Simulation summary

[transition-state theory on optB88-vdW//r²SCAN+rVV10] clean TiN (100) facet, reaction Ru(dmbd)(CO)3 → Ru(dmbd)(CO)2* + CO* (Ru(dmbd)(CO)3 = tricarbonyl(2,3-dimethylbutadiene)ruthenium) at a full inhibitor layer of acetic acid (bound by AcOH → C2H3O2* + ½ H2; 5.6 per nm²), less one molecule per cell,, at a gas pressure of 10 Pa, in a 1.78 nm² simulation cell (remark: not checked against measurements; its electronic state is in doubt; no saddle was found; the products lie above the transition state; with estimated vibrations): log10(r_fwd / s⁻¹) per site at 250 °C, reverse reaction neglected = -2.1
[transition-state theory on rev-vdW-DF2//r²SCAN+rVV10] pristine W(110), reaction MoOCl4 → MoOCl3* + Cl* at a full inhibitor layer of pyridine (bound by pyridine → C5H4N* + ½ H2; 4.7 per nm²), at a gas pressure of 10 Pa, in a 1.48 nm² simulation cell (remark: not checked against measurements; each molecule is taken to wait as the bound ion; the adsorbed precursor is ionized, so this holds only at about one per cell; the inhibitors move aside, over an unknown barrier; with estimated vibrations): log10(r_fwd / s⁻¹) per site at 400 °C, reverse reaction neglected = 3.5